DFT results

formula & system & theory & mean Mg-N bond length [Å] & mean bridged Mg-Mg distance [Å] & shortest intermolecular H-H contact [Å] & shortest intermolecular C-H contact [Å] & shortest intermolecular C-C contact [Å] \\
\hline
solid Mg2(C9H20NSi)4 (C9H20NSi has SMILES C[Si](C)(C)[N-]C1CCCCC1) & P1̄ molecular crystal with 1 formula unit in the primitive unit cell & rev-vdW-DF2 & 2.075 & 2.938 & 2.18 & 2.80 & 3.61 \\